amorphous ZrO$_2$ sandwiched between two Pt(111) electrodes, Zr atom (bonded to 5 O at 2.01 to 2.46 Å and 1 Pt at 2.67 Å; 2.5 Å into the amorphous ZrO2 from the electrode's outer plane) in a stack
functional: r2SCAN ΔSCF
remark: atoms' shifts narrowly missed their lab check; one small model of the interface; the oxide's binding energies are probably too high
ΔE$_B$(Zr 3d) relative to ZrF$_4$ vapor (solid referred to the Fermi level, vapor to the vacuum level): -9.87 eV